Computed values

We ran PBE on InGaO₃ in P6₃/mmc (in the ScInO₃ lattice) (remark: without LO-TO splitting) and found that its highest zone-center phonon is 526 cm-1.
We ran SevenNet-l3i5 (machine-learned potential) on rock-salt ZnO in Fm-3m and found that its longitudinal speed of sound in a polycrystal is 6.165 km/s, its transverse speed of sound in a polycrystal is 3.011 km/s and its elastic Debye temperature is 464.2 K. Experimentally, ZnO (hexagonal, point group 6mm, P63mc) has a longitudinal speed of sound of 6400 m/s, or 6.4 km/s (single crystal, extensional mode). Experimentally, ZnO (wurtzite, P63mc) has a transverse speed of sound of 2945 m/s and a Debye temperature of 416 K (extrapolated to 0 K).
When RuNi in P4/mmm (in the NiFe lattice) is calculated with PBE, the density of states within about 0.2 eV of the Fermi level is 1.234 states/eV per atom, the mean Fermi velocity is 3.987 10⁵ m/s and the largest spin moment on one atom is 0.000 μB.
We ran MEAM (force field) on Ni₅Co₂ in Immm (+2% [100] uniaxial strain) and found that its energy relative to the unstrained cell is 3.112 meV/atom and its uniaxial stress, positive in tension is 4.412 GPa.